When orthorhombic Rb$_2$Cu$_2$HfS$_4$ in C222, #21 is calculated with r²SCAN (remark: without LO-TO splitting), the maximum zone-center phonon frequency (no LO-TO splitting) is 387 1/cm.
We ran PET-OMat-S (machine-learned potential) on hexagonal BaNiCu in P$\bar{6}$m2, #187 (remark: without LO-TO splitting) and found that its maximum zone-center phonon frequency (no LO-TO splitting) is 191 1/cm.
We ran HSE on rhombohedral Zr$_2$CrN in R$\bar{3}$m, #166 (remark: without LO-TO splitting) and found that its maximum zone-center phonon frequency (no LO-TO splitting) is 514 1/cm.
When trigonal CsPbIrH$_6$ in P3m1, #156 is calculated with r²SCAN (remark: without LO-TO splitting), the maximum zone-center phonon frequency (no LO-TO splitting) is 2068 1/cm.